First-principles data

harmonic transition-state theory on rev-vdW-DF2 gives the reaction Ru(tmm)(CO)3* + O* → Ru(CO)3* + CH2C(CH2)CH2O* on Ru(0001) (tmm: trimethylenemethane) (remark: this method missed its lab check on barriers; a ligand is bound by another atom than usual; DFT didn't follow the whole path) a log10 of the backward rate constant in s⁻¹ (300 °C, per site at unit coverages) of -1.7.

B3LYP-D4/C-PCM with no outer waters predicts that the aqueous species TiO(C₆H₅NO₂)(H₂O)₄²⁺ (distorted octahedral, singlet, ligand bound by 1 carboxyl O, protonated at ring N; ligand, in any protonation state: picolinate) has a highest harmonic wavenumber of 3838 cm-1.

optB88-vdW//rev-vdW-DF2 predicts that the reaction SiH₃Cl* → SiH₃* + Cl* on Si-terminated MnP-type RhSi(011) (axes b < a < c) precovered with 10.1 F per nm² (lateral cell area: 1.58 nm²) (remark: the same calculation in rev-vdW-DF2 missed its lab check on clean surfaces' barriers; the layer has a lower arrangement that the search missed; the barrier may be too high, as the path starts above the reactants' lowest state; the surface itself rearranges; counts from the reactant's rearranged layer; the top may be too high, as its layer is in a higher form than the reactant's; may include a further rebuilding of the surface; a lower path, on which other bonds change too, may exist; DFT didn't follow the whole path) has an energy of the transition state relative to the gas-phase reactant of 2.77 eV.

DFT-HSE06 gives Si on Ga's site with added H near the interface of pseudomorphic Al0.25Ga0.75N on GaN(0001) (4.2 Å into the Al0.25Ga0.75N from interface 1, the Ga face, (0001), of GaN against Al0.25Ga0.75N) (remark: one site in one model; the passivant doesn't stay bonded at the defect; this method missed its lab check) an isotropic Ga-69 hyperfine coupling of the atom with the most spin (charge state +1) of 1855.3 MHz.